Calculated properties

With LAK on r²SCAN geometries, we obtain for a Zn atom (bonded to 4 O at 1.87 to 2.06 Å) in low-density amorphous structure of InGaZnO4 at 5.53 grams per cubic centimetre (no defects, quench #1) (remark: such values missed their lab check; a learned potential made the glass) a ⁶⁷Zn quadrupole coupling constant (C_Q) of 22.7 MHz.